Computed values

1. monoclinic Ca2ZnWO6 (C2/m): r2SCAN shear modulus 62.3 GPa, Young's modulus 165 GPa, Poisson ratio 0.32, density 6.02 g/cm³, hydrostatic bulk modulus 153 GPa, universal anisotropy index 0.31
2. tetragonal La2MgCu3Zn4 (P-4m2): r2SCAN shear modulus 15.2 GPa, Young's modulus 42.5 GPa, Poisson ratio 0.40, density 6.53 g/cm³, hydrostatic bulk modulus 70.8 GPa, universal anisotropy index 3.8
3. HfTa(PO4)3 (R3c): r2SCAN shear modulus 43.4 GPa, Young's modulus 114 GPa, Poisson ratio 0.31, density 4.28 g/cm³, hydrostatic bulk modulus 79.0 GPa, universal anisotropy index 2.7
4. Cu2AgSn4 (R-3m): r2SCAN shear modulus 25.6 GPa, Young's modulus 69.0 GPa, Poisson ratio 0.35, density 7.89 g/cm³, hydrostatic bulk modulus 74.5 GPa, universal anisotropy index 0.49
5. monoclinic Y6CTe3S2 (C2/m): r2SCAN shear modulus 51.5 GPa, Young's modulus 127 GPa, Poisson ratio 0.23, density 5.67 g/cm³, hydrostatic bulk modulus 79.8 GPa, universal anisotropy index 0.54
6. hexagonal Zr10Al3Sb3 (P-62m): r2SCAN shear modulus 63.7 GPa, Young's modulus 161 GPa, Poisson ratio 0.26, density 6.50 g/cm³, hydrostatic bulk modulus 113 GPa, universal anisotropy index 0.16
7. CaCuSeF (P4/nmm): r2SCAN shear modulus 34.3 GPa, Young's modulus 89.1 GPa, Poisson ratio 0.30, density 5.13 g/cm³, hydrostatic bulk modulus 73.5 GPa, universal anisotropy index 0.38
8. Sc2Pd9Zn (P4/mmm): r2SCAN shear modulus 53.0 GPa, Young's modulus 143 GPa, Poisson ratio 0.35, density 10.1 g/cm³, hydrostatic bulk modulus 162 GPa, universal anisotropy index 1.5